BaLaNO (Pmc21), neutral O vacancy, 32-atom cell, from the pure elements by hybrid DFT (HSE06) => E_f 5.64 eV
BaSr3Zr4O12 (Pm), neutral Sr vacancy (site 1 of 3), 40-atom cell, from the pure elements by MACE-MPA-0 (machine-learned potential) => E_f 7.16 eV
CoAu3Al6 (P3m1), neutral Au monovacancy (V_Au) (next to 8 Al and 3 Au), 40-atom cell, from the pure elements by hybrid DFT (HSE06) (remark: doubtful: it includes the strain energy of another functional's geometry) => E_f 1.30 eV
Ti3NbGe5Si3 (P2), neutral Si monovacancy (V_Si) (next to 5 Ge, 1 Nb, 4 Si and 4 Ti), 36-atom cell, from the pure elements by PET-OMAD-S (machine-learned potential) => E_f 2.02 eV
MgInAlO4 (Cm), neutral O monovacancy (V_O) (next to 1 Al, 1 In and 2 Mg), 28-atom cell, from the pure elements by SevenNet-l3i5 (machine-learned potential) => E_f 4.54 eV
Y4Ir7Ge6 (Im-3m), neutral Ir self-interstitial (Ir_i), 34-atom cell, from the pure elements by DFT (PBEsol) => E_f 4.13 eV
Ca3CoMnO6 (R-3c), neutral Co monovacancy (V_Co), 44-atom cell, from the pure elements by DFT (r2SCAN) (remark: doubtful: the run may have ended in a false, metastable or unconverged electronic or spin state) => E_f 1.02 eV
CrFe5Ni6 (C2/m), neutral antisite Ni on the Fe sublattice (Ni_Fe) (next to 4 Fe and 8 Ni), 24-atom cell, from the pure elements by SevenNet-0 (machine-learned potential) => E_f 0.04 eV
Fe3PtPd2Ni2 (Cm), neutral antisite Pd on the Fe sublattice (Pd_Fe) (next to 2 Fe, 4 Ni, 4 Pd and 2 Pt), 32-atom cell, from the pure elements by DFT (r2SCAN) (remark: doubtful: it includes the strain energy of another functional's geometry) => E_f 0.34 eV
Al2Se5 (C2/m), neutral Se monovacancy (V_Se) (3-fold site), 42-atom cell, Se-rich by PET-OMat-S+D3(BJ) (machine-learned potential) (remark: doubtful: the cell's symmetry or starting geometry may have kept it from a lower structure) => E_f 3.29 eV
Ge3Si13 (Pmm2), neutral interstitial Li atom (Li_i), 32-atom cell, Ge-rich by rev-vdW-DF2 (remark: doubtful: it includes the strain energy of another functional's geometry) => E_f 0.42 eV
La3Pt2 (R-3), neutral La monovacancy (V_La) (5-fold site), 30-atom cell, La-rich by MACE-MPA-0 (machine-learned potential) (remark: doubtful: a label or description may not fit the structure that was computed) => E_f 0.69 eV
beryllium oxide (P6_3/m), neutral interstitial He atom (He_i), 36-atom cell, Be-rich by mBEEF => E_f 0.39 eV
Hf3ZrS7Te (Pm), neutral S self-interstitial (S_i), 24-atom cell, from the pure elements by r2SCAN+D3(BJ) => E_f 0.83 eV
Pt2NiGa (P4/mmm), neutral Pt monovacancy (V_Pt), 32-atom cell, from the pure elements by r2SCAN+rVV10 => E_f 1.71 eV
YGa3Al2 (P-3m1), neutral Ga vacancy (10-fold site), 36-atom cell, from the pure elements by PET-MAD-S 1.6 (machine-learned potential) => E_f 1.07 eV
Ge2Si3C2 (Cm), neutral antisite C on the Ge sublattice (C_Ge) (site 1 of 4), 42-atom cell, from the pure elements by AM05 (remark: doubtful: it includes the strain energy of another functional's geometry) => E_f -1.25 eV
In3Ga3As4Sb2 (Pm), neutral antisite In on the Ga sublattice (In_Ga) (site 2 of 3), 24-atom cell, from the pure elements by MS-PBEl (remark: doubtful: it includes the strain energy of another functional's geometry) => E_f 0.18 eV
Zr3TaTe8 (R-3m), neutral Zr monovacancy (V_Zr), 24-atom cell, from the pure elements by MS-PBEl (remark: doubtful: it includes the strain energy of another functional's geometry) => E_f 4.46 eV
In2Ga4PAs5 (Cm), neutral As monovacancy (V_As) (site 5 of 5), 36-atom cell, from the pure elements by DFT (r2SCAN) => E_f 3.10 eV
Ag4Al5 (C2/m), neutral Ag vacancy (next to 4 Ag and 8 Al), 27-atom cell, Ag-rich by DFT (r2SCAN) => E_f 0.66 eV
GeSi15 (Pmm2), neutral Si self-interstitial (Si_i), 32-atom cell, Si-rich by hybrid DFT (HSE06) (remark: doubtful: it includes the strain energy of another functional's geometry) => E_f 4.61 eV
Ti3Ni4Si4 (C2/m), neutral antisite Ti on the Ni sublattice (Ti_Ni), 33-atom cell, from the pure elements by TM (remark: doubtful: it includes the strain energy of another functional's geometry) => E_f 2.03 eV
Sc9HfAl2 (P4/mmm), neutral Al vacancy, 24-atom cell, from the pure elements by DFT (PBEsol) => E_f 3.38 eV